Simulation summary

formula & system & functional & remark & +6/0 trap level above the valence band edge of amorphous InGaZnO$_4$ [eV] & +5/0 trap level above the valence band edge of amorphous InGaZnO$_4$ [eV] \\
\hline
an O vacancy with 2 N in place of 2 O beside it near the interface of amorphous SiO2 on amorphous InGaZnO4 & 6.4 Å into the amorphous InGaZnO4 from interface 1 & HISS & one site in one model; the glass itself may hold the carrier; the defect moves or rebonds away from this site; a nearby site is lower; a lower state of another sort isn't counted; includes a wider rearrangement of the stack; an unsure charge correction; the same calculation in HSE06 missed its lab check & 2.64 & 2.72 \\